First-principles data

WNb2Al intermetallic in P4/mmm | HSE06 | Debye temperature derived from elastic moduli: 385.7 K
WRuNi2 in P4/mmm | PET-OMat-S (machine-learned potential) | Debye temperature derived from elastic moduli: 409.9 K